Calculated properties

1. CaMg₂As₂ (P-3m1), Li on the Mg site, at the allowed chemical potentials that minimize its formation energy: r2SCAN with HSE06 band edges defect formation energy at mid-gap -0.29 eV
2. rhombohedral Sb2Te3 (R-3m), Sb vacancy, in the growth that favours it most: r2SCAN+rVV10 with HSE06 band edges defect formation energy at mid-gap -0.29 eV
3. Ag2In2TeSe3 (C2), In vacancy, in the growth that favours it most: r2SCAN+rVV10 with HSE06 band edges (remark: further charges may be stable) defect formation energy at mid-gap 2.16 eV
4. skutterudite CoAs3 (Im-3), Co vacancy, in the growth that favours it most: r2SCAN with HSE06 band edges (remark: further charges may be stable) defect formation energy at mid-gap 1.66 eV
5. Sc₂Te₃ (Fddd), I on the Te site, 32h position, fractional coordinates 0.12, 0.37, 0.54, optimal growth conditions for forming this defect: r2SCAN+rVV10 with HSE06 band edges defect formation energy at mid-gap 0.09 eV
6. ordered GeTe₀.₅Se₀.₅ (R3m), antisite Se on the Ge sublattice, 3a site, fractional coordinates 0, 0, 0.17, growth limit where the defect forms most readily: r2SCAN+rVV10 with HSE06 band edges (remark: further charges may be stable) defect formation energy at mid-gap 0.39 eV
7. ZnSc2S4 (Fd-3m), Sc vacancy, in the growth that favours it most: r2SCAN with HSE06 band edges (remark: further charges may be stable) defect formation energy at mid-gap 3.00 eV
8. KNa₂O(OH) (I4mm), Mg on the Na site, at the allowed chemical potentials that minimize its formation energy: r2SCAN with HSE06 band edges defect formation energy at mid-gap 0.21 eV
9. MgS (R3m), Nd on Mg's site, site 3a at 0 0 0.22, in the growth that favours it most: r2SCAN with HSE06 band edges (remark: further charges may be stable) defect formation energy at mid-gap 0.42 eV
10. AgScS₂ (P-3m1), Ag self-interstitial, at the allowed chemical potentials that minimize its formation energy: r2SCAN with HSE06 band edges defect formation energy at mid-gap 0.75 eV
11. NaI3O8 (P-4), interstitial Li, in equilibrium with the phases into which the crystal would decompose: r2SCAN with HSE06 band edges (remark: further charges may be stable) defect formation energy at mid-gap 1.28 eV
12. Ca₃SbBO₃ (P6₃/mmc), missing O atom, at the allowed chemical potentials that minimize its formation energy: r2SCAN with HSE06 band edges defect formation energy at mid-gap 1.59 eV
13. ordered In₀.₇₅Al₀.₂₅P (P-43m), Pr on the In site, at the allowed chemical potentials that minimize its formation energy: r2SCAN with HSE06 band edges defect formation energy at mid-gap 1.96 eV
14. Ag2CO3 (P21/m), interstitial Ag, in equilibrium with the phases into which the crystal would decompose: r2SCAN with HSE06 band edges (remark: further charges may be stable) defect formation energy at mid-gap 1.82 eV
15. AuSbO₃ (C2/m), Mg on the Sb site, equilibrated with the crystal's decomposition phases: r2SCAN with HSE06 band edges (remark: further charges may be stable; The perfect crystal gains by a distortion that a defect or a carrier set off in another calculation, so it is probably unstable at 0 K, and these numbers are for the undistorted form) defect formation energy at mid-gap 4.49 eV
16. SnGeS₃ (P2₁/c), missing S atom, 4e position (0.05, 0.68, 0.92), grown under conditions most conducive to this defect: r2SCAN+rVV10 with HSE06 band edges (remark: further charges may be stable) defect formation energy at mid-gap 0.64 eV